DFT-PBEsol predicts that CrPd6In in P4/mmm (uniaxial strain ε = +0.5% along [100]) has a cell volume per atom of 14.9 Å³/atom. PET-MAD-S 1.6 (machine-learned potential) gives CaRh3Si2 in P6/mmm a formation energy per atom of -0.95 eV per atom. DFT (LDA) gives FeCo6Pt7 in C2/m an average DOS within approximately ±0.4 eV of the Fermi level of 1.242 states/eV per atom, a spin polarization near EF of -41.84 % and a maximum spin magnetic moment on a single atom of 2.812 μ_B. DFT-r2SCAN predicts that NbMoSi2C4 in P3m1 has a density of 5.078 g/cm3, an average nearest-neighbour interatomic distance of 1.946 Å, a lattice parameter a of 3.161 Å, a c-axis lattice parameter of 11.08 Å and a ⟨d⟩ from the Nb site to its 4 NNs of 2.069 Å.